Relaxed structures from a DFT study of these cases:
- an O vacancy with added H and F near the interface of amorphous HfO2 on amorphous InGaZnO4
- an O vacancy near the interface of amorphous HfO2 on amorphous InGaZnO4

They can include metastable forms and reference structures, such as a clean host or a free molecule. Learned potentials proposed many of the starting structures, and made any amorphous part.

A periodic cell (FGa20HHf40In20O159Zn20, charge +2), relaxed in r2SCAN:
261
Lattice="11 0 0 0 11 0 0 0 26.3517" pbc="T T T"
O 7.879 1.044 0.052
O 6.049 8.398 0.108
In 1.716 9.32 0.239
O 4.36 5.705 0.438
O 5.18 0.085 0.465
Ga 0.861 4.338 0.722
O 3.431 8.271 0.67
In 9.535 2.158 0.903
O 10.371 5.596 0.878
Zn 5.229 2.024 0.997
O 0.21 7.964 1.125
O 7.63 9.783 1.534
Zn 6.975 7.504 1.598
O 7.177 5.436 1.68
In 4.839 9.571 1.827
In 1.885 1.048 1.916
In 9.696 9.561 1.871
O 0.743 10.299 1.857
O 0.738 2.836 1.98
O 1.832 5.361 2.003
Zn 7.263 0.6 2.073
O 3.658 2.165 2.202
Ga 8.99 5.519 2.232
In 3.628 6.603 2.204
O 6.62 2.428 2.347
O 8.786 7.464 2.303
Ga 0.653 6.779 2.486
O 9.226 3.673 2.635
O 9.248 0.87 2.66
O 5.348 7.75 2.784
O 3.206 10.456 2.837
Zn 2.961 3.785 2.912
Zn 6.182 4.215 2.877
O 1.993 7.828 3.147
O 5.852 10.861 3.41
O 4.516 4.902 3.482
O 10.455 5.94 3.646
Ga 1.627 9.62 3.583
Zn 4.242 0.95 3.712
Zn 8.158 2.453 3.832
In 0.107 3.857 3.784
O 10.334 9.296 3.94
O 1.23 0.624 4.097
O 7.654 5.987 4.5
In 9.118 7.607 4.521
In 10.2 0.385 4.6
O 1.997 3.99 4.601
In 5.778 7.162 4.74
Ga 6.843 10.369 4.851
O 6.795 3.245 5.034
O 3.671 6.814 5.003
O 7.277 8.635 5.007
O 8.186 0.654 5.244
O 10.191 2.649 5.185
O 3.754 1.748 5.398
O 2.085 9.449 5.453
In 3.648 4.792 5.574
Ga 7.275 4.805 5.854
Zn 5.461 2.145 6.05
In 2.036 0.634 6.077
Ga 3.011 8.027 6.163
O 6 0.087 6.349
O 5.649 5.576 6.336
O 9.921 7.543 6.481
O 10.98 10.766 6.514
Zn 0.388 8.831 6.748
O 4.764 8.48 6.757
Ga 10.626 3.09 6.92
Ga 7.771 0.972 7.088
O 8.366 4.898 7.338
O 0.097 4.795 7.407
O 1.823 7.491 7.45
Ga 4.901 10.153 7.495
O 0.998 1.951 7.594
O 3.259 4.478 7.619
Ga 9.773 6.114 7.58
O 6.476 2.234 7.713
Zn 5.636 6.978 7.705
O 3.183 10.806 7.732
O 9.213 2.175 7.765
Zn 1.743 5.658 8.082
O 8.505 10.631 8.127
In 10.437 0.449 8.464
O 7.279 7.237 8.689
In 7.777 3.508 8.867
O 0.616 9.605 8.875
Zn 2.161 2.425 8.984
O 5.796 10.397 9.067
O 4.579 6.483 9.249
In 7.624 9.17 9.244
Ga 2.399 10.067 9.247
Ga 4.256 4.577 9.255
O 10.321 6.684 9.325
Zn 5.568 1.405 9.42
O 3.986 2.7 9.55
O 6.124 4.48 10.011
Ga 10.954 8.33 10.045
O 3.651 8.959 9.996
O 2.463 5.486 10.093
O 2.098 0.514 10.312
O 7.255 2.002 10.281
O 9.214 4.006 10.3
O 10.111 0.978 10.507
Ga 3.218 7.2 10.521
In 6.369 6.591 10.551
O 9.319 8.991 10.592
O 1.386 2.944 10.76
Ga 9.687 5.705 10.773
O 1.424 7.909 11.106
O 6.542 8.756 11.077
Ga 4.992 9.859 11.05
O 5.075 0.697 11.26
In 8.227 0.641 11.445
In 3.379 1.831 11.524
Zn 0.714 0.265 11.634
In 10.437 2.898 11.559
Ga 1.843 4.534 11.609
Zn 6.664 3.235 11.748
O 8.216 6.343 11.658
O 0.045 5.134 11.883
O 4.573 6.763 11.888
O 3.566 3.914 12.085
In 8.663 8.392 12.538
O 0.126 9.779 12.637
O 4.322 9.456 12.753
Ga 4.472 5.242 12.892
O 7.544 1.968 12.977
Ga 1.033 8.204 12.981
O 10.737 1.529 13.087
O 6.171 4.511 13.125
O 8.177 10.409 13.051
O 2.533 0.939 13.211
O 2.04 6.552 13.433
O 10.406 7.306 13.401
O 1.287 3.819 13.515
Zn 5.559 8.274 13.488
Zn 7.667 5.784 13.622
O 7.256 7.636 13.842
F 9.467 4.408 13.902
Zn 10.104 10.738 13.924
Hf 0.305 5.539 14.086
Zn 3.279 10.292 14.068
Hf 1.354 2.044 14.424
Hf 7.316 0.945 14.695
O 4.272 5.463 14.732
O 1.874 8.768 14.663
O 5.558 2.226 15.163
Hf 2.983 7.066 15.276
O 4.685 8.159 15.315
O 0.577 0.261 15.438
Hf 5.7 4.197 15.401
O 7.446 5.078 15.479
O 8.867 10.831 15.454
O 5.942 10.772 15.733
O 8.36 2.314 15.763
O 2.794 2.484 15.838
O 1.665 5.533 15.828
O 10.214 5.887 15.83
O 0.015 2.756 15.878
H 10.176 7.796 16.014
O 3.217 10.681 15.98
Hf 9.16 4.175 16.22
Hf 9.955 1.085 16.578
Hf 4.459 1.19 16.568
Hf 1.399 9.782 16.627
O 10.588 8.174 16.818
Hf 5.805 8.983 16.785
O 7.472 7.957 16.945
O 2.263 7.82 17.098
O 5.474 4.354 17.343
Hf 0.593 6.29 17.442
Hf 1.742 3.292 17.452
O 10.865 4.278 17.66
O 10.479 10.511 17.798
O 8.282 4.621 17.931
O 5.02 7.39 17.924
O 5.823 1.477 18.032
Hf 6.691 6.102 18.216
Hf 8.938 8.749 18.188
O 9.307 1.928 18.301
O 3.455 2.308 18.262
O 2.267 10.269 18.31
O 2.063 5.141 18.529
O 5.049 9.934 18.478
O 7.879 10.362 18.521
O 1.004 1.902 18.592
Hf 3.507 8.497 19.042
Hf 5.203 3.218 19.161
Hf 9.793 3.726 19.318
O 10.556 6.166 19.267
O 8.064 7.194 19.258
Hf 9.692 0.375 19.653
Hf 2.535 0.825 19.7
O 5.8 5.301 19.748
O 1.632 7.777 19.676
Hf 6.283 0.258 19.755
O 9.969 8.98 19.937
O 6.82 2.501 20.17
O 4.533 1.264 20.362
Hf 1.354 5.774 20.38
O 8.594 4.749 20.51
O 0.529 0.154 20.603
O 2.976 9.923 20.607
O 0.382 4.039 20.689
O 4.234 7.598 20.668
O 9.704 2.162 20.756
O 4.147 3.818 20.794
O 8.101 0.142 20.884
Hf 9.231 6.643 20.938
Hf 0.768 9.117 21.067
O 2.245 2.01 21.369
O 5.969 9.921 21.432
Hf 4.641 5.714 21.624
O 0.137 7.009 21.733
Hf 7.499 3.546 21.767
Hf 0.367 2.238 21.9
O 7.92 7.82 21.874
O 2.516 5.919 21.982
Hf 4.103 2.329 22.331
O 6.489 5.204 22.3
Hf 4.167 9.22 22.271
Hf 7.884 9.774 22.394
O 10.08 9.554 22.544
O 2.068 8.672 22.598
O 4.01 0.22 22.836
O 8.933 5.605 22.841
O 6.136 2.413 22.876
O 5.072 7.382 23.093
O 4.128 4.287 23.215
O 8.697 2.885 23.257
O 0.598 0.814 23.446
O 0.398 3.406 23.521
Hf 1.515 6.952 23.473
Hf 7.234 6.722 23.574
O 8.508 0.105 23.994
O 7.235 8.761 24.109
O 3.245 2.114 24.293
Hf 9.673 4.413 24.36
Hf 10.385 10.41 24.375
O 3.948 9.262 24.506
O 6.11 0.297 24.562
Hf 7.296 1.984 24.589
O 0.072 6.016 24.593
O 2.938 6.335 24.701
Hf 4.113 0.238 24.874
O 5.877 5.837 24.892
O 0.603 8.616 24.882
Hf 1.192 2.053 25.012
Hf 3.988 4.341 25.189
O 8.481 6.338 25.246
Hf 4.568 7.417 25.33
O 8.221 3.599 25.613
O 5.555 3.054 25.722
Hf 7.26 10.017 25.793
O 10.783 0.788 25.912
O 10.73 3.331 25.922
Hf 10.143 7.27 25.876
O 9.288 9.242 25.896
O 2.245 3.684 26.012
O 2.371 0.388 26.115
Zn 6.841 4.824 26.243

A periodic cell (FGa20HHf40In20O159Zn20, charge +2), relaxed in r2SCAN:
261
Lattice="11 0 0 0 11 0 0 0 26.3517" pbc="T T T"
O 7.882 1.043 0.057
O 6.044 8.409 0.106
In 1.708 9.328 0.242
O 4.366 5.709 0.438
O 5.175 0.096 0.474
Ga 0.866 4.34 0.721
O 3.424 8.277 0.668
In 9.54 2.158 0.892
O 10.38 5.606 0.89
Zn 5.206 2.033 0.986
O 0.202 7.972 1.13
O 7.63 9.783 1.539
Zn 6.969 7.508 1.586
O 7.183 5.446 1.654
In 4.826 9.576 1.822
In 1.878 1.05 1.912
In 9.691 9.556 1.867
O 0.728 10.309 1.865
Zn 7.242 0.604 2.05
O 0.737 2.842 1.989
O 1.832 5.367 2.002
O 3.648 2.166 2.212
Ga 8.989 5.523 2.232
In 3.614 6.616 2.183
O 6.598 2.441 2.337
O 8.776 7.466 2.311
Ga 0.642 6.779 2.486
O 9.221 3.682 2.639
O 9.22 0.903 2.68
Zn 6.151 4.237 2.804
O 5.337 7.751 2.777
O 3.19 10.452 2.846
Zn 2.942 3.795 2.897
O 1.979 7.834 3.152
O 5.841 10.87 3.406
O 4.511 4.91 3.473
Ga 1.607 9.625 3.593
Zn 4.218 0.943 3.719
O 10.45 5.941 3.655
Zn 8.119 2.455 3.787
In 0.09 3.851 3.794
O 10.312 9.306 3.948
O 1.212 0.612 4.123
O 7.644 5.975 4.485
In 9.092 7.61 4.508
In 10.177 0.393 4.611
O 1.988 3.986 4.596
In 5.754 7.141 4.723
Ga 6.822 10.357 4.845
O 3.643 6.799 5.017
O 7.245 8.62 5.016
O 6.808 3.212 5.052
O 10.217 2.638 5.221
O 8.169 0.626 5.264
O 3.722 1.73 5.408
O 2.036 9.434 5.477
In 3.648 4.77 5.556
Ga 7.27 4.792 5.835
Zn 5.435 2.145 6.023
In 1.991 0.65 6.112
Ga 2.968 8.005 6.173
O 5.966 0.076 6.341
O 5.64 5.558 6.311
O 9.899 7.551 6.466
O 10.934 10.768 6.555
Zn 0.362 8.837 6.709
O 4.717 8.472 6.759
Ga 10.628 3.078 6.957
Ga 7.727 0.974 7.08
O 8.353 4.905 7.334
O 0.074 4.792 7.442
O 1.778 7.479 7.475
Ga 4.852 10.148 7.469
O 3.269 4.451 7.596
Ga 9.761 6.123 7.562
O 0.971 1.935 7.677
O 6.431 2.236 7.697
Zn 5.575 6.947 7.682
O 9.175 2.187 7.78
O 3.138 10.797 7.75
Zn 1.753 5.617 8.05
O 8.425 10.653 8.178
In 10.363 0.464 8.505
O 7.213 7.212 8.672
In 7.751 3.516 8.843
O 0.592 9.675 8.978
O 5.705 10.385 9.067
Zn 2.016 2.323 9.217
Ga 4.207 4.53 9.244
O 4.499 6.473 9.211
In 7.546 9.134 9.216
O 10.211 6.734 9.311
Ga 2.385 10.093 9.286
Zn 5.514 1.389 9.372
O 3.919 2.649 9.637
O 6.079 4.488 9.946
O 2.467 5.335 10.111
Ga 10.861 8.382 10.064
O 3.55 8.93 10.078
O 7.175 2.017 10.233
O 2.208 0.554 10.4
O 9.073 4.01 10.461
In 6.306 6.573 10.539
Ga 3.174 7.114 10.488
O 9.962 0.919 10.564
O 9.226 9.022 10.625
Ga 9.602 5.712 10.74
O 0.945 2.897 10.799
O 1.313 7.748 11.091
O 6.48 8.714 11.057
Ga 4.937 9.777 11.098
In 8.007 0.495 11.319
O 5.279 0.593 11.355
H 0.709 6.462 11.435
Zn 0.679 0.429 11.58
In 3.605 1.734 11.648
Ga 1.742 4.318 11.591
O 8.174 6.393 11.645
Zn 6.801 3.297 11.699
O 0.227 5.584 11.713
O 4.509 6.689 11.84
In 9.993 2.758 11.859
O 3.471 3.797 12.166
O 0.226 9.829 12.539
In 8.635 8.417 12.602
O 7.99 2.087 12.813
O 4.251 9.401 12.796
Ga 4.411 5.186 12.862
O 6.136 4.484 13.044
Ga 1.076 8.291 13.045
O 7.968 10.419 13.038
O 10.878 1.46 13.179
O 2.693 0.983 13.325
O 1.14 3.886 13.443
O 10.414 7.427 13.418
F 9.538 4.51 13.507
O 2.05 6.663 13.467
Zn 5.566 8.309 13.544
Zn 7.657 5.761 13.568
O 7.231 7.602 13.853
Zn 10.339 10.689 13.973
Hf 0.307 5.655 14.103
Zn 3.332 10.295 14.2
Hf 1.447 2.113 14.44
Hf 7.45 0.912 14.594
O 4.293 5.493 14.695
O 1.884 8.834 14.739
O 5.666 2.232 15.034
Hf 3.028 7.114 15.303
Hf 5.711 4.194 15.367
O 7.506 4.966 15.362
O 4.727 8.209 15.352
O 9.011 10.835 15.351
O 0.722 0.294 15.498
O 8.467 2.289 15.683
O 6.118 10.807 15.712
O 2.9 2.619 15.81
O 1.652 5.609 15.799
O 10.175 5.83 15.775
O 0.108 2.787 15.882
O 3.379 10.712 16.082
Hf 9.173 4.153 16.273
Hf 4.544 1.253 16.519
Hf 10.043 1.119 16.552
Hf 1.299 9.695 16.735
Hf 5.859 9.046 16.814
O 7.497 7.979 16.948
O 2.378 7.814 17.134
O 10.771 8.182 17.075
O 5.517 4.343 17.307
Hf 0.568 6.347 17.42
Hf 1.787 3.335 17.463
O 10.887 4.301 17.661
O 10.504 10.558 17.781
O 8.284 4.645 17.931
O 5.07 7.412 17.935
O 5.87 1.479 18.018
Hf 9.04 8.723 18.139
O 3.5 2.308 18.236
Hf 6.709 6.145 18.238
O 9.361 1.982 18.255
O 2.25 10.235 18.349
O 2.1 5.151 18.526
O 5.104 9.928 18.532
O 7.953 10.378 18.504
O 1.056 1.927 18.588
Hf 3.534 8.496 19.039
Hf 5.233 3.218 19.152
O 8.115 7.198 19.247
Hf 9.844 3.757 19.338
O 10.577 6.126 19.3
Hf 9.687 0.386 19.623
Hf 6.317 0.247 19.746
Hf 2.572 0.829 19.677
O 5.812 5.302 19.744
O 1.662 7.774 19.698
O 9.992 8.999 19.943
O 6.848 2.509 20.16
O 4.567 1.27 20.349
Hf 1.383 5.776 20.366
O 8.616 4.759 20.518
O 0.531 0.171 20.596
O 3.002 9.931 20.615
O 9.72 2.169 20.734
O 0.429 4.022 20.703
O 4.257 7.594 20.673
O 4.17 3.814 20.787
O 8.121 0.149 20.886
Hf 9.256 6.657 20.942
Hf 0.789 9.131 21.054
O 2.273 1.991 21.36
O 5.991 9.925 21.44
Hf 4.653 5.713 21.621
O 0.155 7.017 21.74
Hf 7.513 3.549 21.757
Hf 0.389 2.209 21.878
O 7.923 7.82 21.87
O 2.533 5.919 21.984
Hf 4.121 2.327 22.323
O 6.502 5.206 22.299
Hf 4.183 9.224 22.266
Hf 7.901 9.774 22.387
O 2.082 8.68 22.601
O 10.086 9.552 22.554
O 4.032 0.225 22.836
O 8.948 5.615 22.849
O 6.153 2.411 22.873
O 5.085 7.386 23.098
O 8.711 2.882 23.241
O 4.141 4.281 23.212
O 0.618 0.8 23.448
O 0.406 3.384 23.512
Hf 1.525 6.957 23.459
Hf 7.244 6.725 23.571
O 8.514 0.113 23.997
O 7.252 8.763 24.109
O 3.252 2.114 24.292
Hf 9.696 4.402 24.339
Hf 10.395 10.409 24.372
O 3.956 9.266 24.507
O 6.116 0.297 24.571
Hf 7.312 1.976 24.575
O 0.085 6.012 24.594
O 2.947 6.333 24.699
Hf 4.118 0.239 24.871
O 5.882 5.839 24.888
O 0.607 8.618 24.885
Hf 1.201 2.057 25.005
Hf 3.995 4.344 25.184
O 8.483 6.345 25.254
Hf 4.571 7.419 25.318
O 8.242 3.589 25.601
O 5.563 3.063 25.722
Hf 7.269 10.015 25.789
O 10.787 0.798 25.914
O 10.743 3.34 25.922
Hf 10.151 7.266 25.869
O 9.295 9.245 25.901
O 2.258 3.68 26.021
O 2.375 0.387 26.121
Zn 6.868 4.823 26.213

A periodic cell (FGa20HHf40In20O159Zn20), relaxed in r2SCAN:
261
Lattice="11 0 0 0 11 0 0 0 26.3517" pbc="T T T"
O 7.872 1.046 0.036
O 6.061 8.388 0.097
In 1.731 9.303 0.242
O 5.178 0.075 0.438
O 4.378 5.699 0.435
Ga 0.862 4.338 0.714
O 3.45 8.261 0.663
In 9.526 2.167 0.899
O 10.355 5.578 0.869
Zn 5.244 2.015 0.996
O 0.232 7.945 1.111
O 7.613 9.79 1.523
Zn 6.984 7.51 1.608
O 7.179 5.434 1.697
In 4.846 9.575 1.822
O 0.746 10.291 1.829
In 1.873 1.046 1.911
In 9.693 9.584 1.857
O 0.739 2.844 1.971
O 1.841 5.37 1.971
Zn 7.283 0.607 2.082
O 3.656 2.157 2.171
Ga 8.992 5.518 2.243
In 3.647 6.596 2.22
O 6.641 2.432 2.329
O 8.807 7.476 2.264
Ga 0.666 6.775 2.482
O 9.283 0.822 2.607
O 9.221 3.66 2.645
O 5.362 7.76 2.78
O 3.197 10.452 2.813
Zn 2.958 3.771 2.898
Zn 6.202 4.21 2.929
O 1.999 7.834 3.126
O 5.838 10.874 3.382
O 4.504 4.892 3.452
O 10.456 5.938 3.628
Ga 1.613 9.621 3.574
Zn 4.222 0.944 3.704
In 0.106 3.851 3.793
Zn 8.152 2.471 3.874
O 10.357 9.3 3.915
O 1.22 0.633 4.069
O 7.663 6.026 4.479
In 9.134 7.625 4.511
In 10.191 0.385 4.594
O 1.999 4.017 4.573
In 5.786 7.237 4.766
Ga 6.834 10.411 4.834
O 6.741 3.326 4.99
O 3.671 6.834 4.952
O 7.309 8.688 4.952
O 8.157 0.733 5.178
O 10.18 2.638 5.18
O 3.73 1.761 5.366
O 2.087 9.46 5.425
In 3.665 4.819 5.547
Ga 7.266 4.862 5.848
In 2.019 0.647 6.068
Zn 5.418 2.188 6.053
Ga 3.011 8.036 6.13
O 5.974 0.121 6.315
O 5.66 5.664 6.33
O 9.943 7.539 6.455
O 10.982 10.763 6.492
O 4.773 8.511 6.692
Zn 0.39 8.832 6.762
Ga 10.613 3.08 6.929
Ga 7.75 1 7.065
O 0.109 4.796 7.33
O 8.357 4.935 7.327
O 1.831 7.49 7.418
Ga 4.892 10.175 7.474
O 0.982 1.944 7.593
O 3.279 4.495 7.574
Ga 9.794 6.113 7.562
O 6.461 2.265 7.68
Zn 5.647 7.053 7.732
O 3.156 10.799 7.706
O 9.185 2.189 7.764
O 8.49 10.574 7.962
Zn 1.744 5.648 8.053
In 10.376 0.422 8.446
O 7.263 7.369 8.722
In 7.733 3.564 8.863
O 0.601 9.579 8.88
Zn 2.118 2.348 9.033
O 5.731 10.437 9.068
Ga 4.239 4.592 9.221
O 4.526 6.528 9.224
Ga 2.387 10.061 9.228
O 10.37 6.63 9.303
Zn 5.544 1.433 9.423
In 7.635 9.296 9.375
O 3.95 2.7 9.551
O 6.075 4.552 9.942
Ga 10.982 8.269 10.05
O 3.623 8.962 10.005
O 2.441 5.456 10.061
O 9.257 4.018 10.236
O 2.112 0.499 10.325
O 7.186 2.126 10.298
O 10.049 0.909 10.497
In 6.352 6.613 10.529
Ga 3.204 7.186 10.52
O 9.362 8.84 10.673
O 1.308 2.893 10.782
Ga 9.694 5.703 10.779
O 1.439 7.872 11.135
Ga 4.941 9.862 11.068
O 6.457 8.71 11.167
In 7.992 0.479 11.349
O 5.104 0.696 11.31
In 3.387 1.814 11.547
In 10.318 2.796 11.516
Zn 0.642 0.232 11.556
Ga 1.792 4.492 11.556
O 8.2 6.281 11.684
Zn 6.642 3.194 11.807
O 0.043 5.143 11.919
O 4.542 6.731 11.9
O 3.514 3.902 12.069
In 8.662 8.364 12.604
O 0.208 9.809 12.696
O 4.249 9.431 12.766
Ga 4.403 5.218 12.902
O 7.59 1.911 12.963
Ga 1.056 8.217 13.008
O 10.779 1.533 13.108
O 6.105 4.462 13.144
O 8.187 10.381 13.155
O 2.62 0.982 13.294
Zn 5.549 8.239 13.403
O 2.067 6.57 13.453
O 10.425 7.31 13.452
O 1.323 3.848 13.573
Zn 7.604 5.737 13.57
O 7.234 7.586 13.873
Zn 10.082 10.765 13.897
F 9.545 4.399 14.026
Hf 0.352 5.561 14.075
Zn 3.285 10.294 14.118
Hf 1.361 2.05 14.419
Hf 7.349 0.891 14.679
O 1.869 8.756 14.733
O 4.234 5.423 14.758
O 5.568 2.212 15.15
Hf 3.012 7.082 15.292
O 4.729 8.132 15.297
Hf 5.695 4.174 15.401
O 0.607 0.268 15.51
O 7.462 5.04 15.453
O 8.902 10.829 15.51
H 9.505 6.803 15.658
O 5.965 10.763 15.733
O 8.363 2.302 15.77
O 2.797 2.52 15.864
O 0.027 2.769 15.908
O 1.561 5.641 15.856
O 10.079 6.057 15.888
O 3.255 10.662 16.025
Hf 9.148 4.114 16.243
Hf 9.98 1.096 16.593
Hf 4.442 1.192 16.55
Hf 1.329 9.729 16.674
Hf 5.842 8.972 16.755
O 7.555 8.033 16.914
O 2.419 7.819 17.148
O 10.789 8.241 17.124
O 5.48 4.329 17.351
Hf 1.726 3.338 17.454
O 10.869 4.391 17.591
Hf 0.663 6.451 17.555
O 8.28 4.634 17.93
O 5.092 7.379 17.925
O 10.458 10.594 17.887
O 5.8 1.454 18.034
Hf 9.036 8.776 18.168
O 9.333 2.049 18.287
O 3.437 2.294 18.269
Hf 6.709 6.097 18.253
O 2.235 10.273 18.331
O 5.085 9.9 18.489
O 2.107 5.135 18.569
O 7.949 10.421 18.584
O 0.988 1.991 18.653
Hf 3.53 8.497 19.02
Hf 5.184 3.199 19.152
O 8.1 7.196 19.221
Hf 9.854 3.844 19.322
O 10.578 6.071 19.337
Hf 9.627 0.494 19.649
O 1.616 7.731 19.627
Hf 2.518 0.839 19.689
Hf 6.279 0.24 19.752
O 5.81 5.28 19.766
O 9.968 8.825 19.999
O 6.807 2.482 20.148
O 4.518 1.252 20.361
Hf 1.405 5.752 20.427
O 8.598 4.795 20.517
O 0.458 0.164 20.604
O 2.955 9.908 20.598
O 0.436 4.027 20.731
O 4.223 7.575 20.653
O 9.652 2.26 20.773
O 4.13 3.811 20.793
O 8.091 0.185 20.938
Hf 9.258 6.71 20.934
Hf 0.758 9.114 21.048
O 2.237 1.978 21.389
O 5.964 9.908 21.422
Hf 4.668 5.697 21.636
Hf 7.536 3.512 21.726
O 0.179 7.001 21.756
Hf 0.354 2.232 21.899
O 7.882 7.823 21.86
O 2.552 5.926 22.027
Hf 4.109 2.316 22.324
O 6.52 5.171 22.304
Hf 4.16 9.206 22.258
Hf 7.881 9.774 22.4
O 2.064 8.683 22.591
O 10.073 9.532 22.555
O 4.013 0.202 22.825
O 6.146 2.4 22.846
O 8.971 5.651 22.85
O 5.084 7.367 23.078
O 4.149 4.272 23.219
O 8.692 2.899 23.269
O 0.591 0.805 23.443
O 0.397 3.397 23.519
Hf 1.517 6.971 23.494
Hf 7.249 6.71 23.564
O 8.511 0.098 23.998
O 7.245 8.752 24.111
O 3.246 2.097 24.28
Hf 9.671 4.424 24.366
Hf 10.385 10.404 24.379
O 6.111 0.296 24.541
O 3.954 9.246 24.492
Hf 7.28 1.998 24.588
O 0.084 6.014 24.614
O 2.947 6.332 24.71
Hf 4.111 0.225 24.863
O 5.886 5.828 24.884
O 0.607 8.611 24.881
Hf 1.191 2.045 25.007
Hf 3.994 4.341 25.192
O 8.479 6.323 25.252
Hf 4.583 7.409 25.331
O 8.22 3.603 25.623
O 5.558 3.04 25.705
Hf 7.255 10.023 25.788
O 10.779 0.79 25.906
O 10.732 3.328 25.913
Hf 10.138 7.265 25.89
O 9.291 9.241 25.901
O 2.248 3.678 25.999
O 2.368 0.375 26.093
Zn 6.85 4.84 26.258
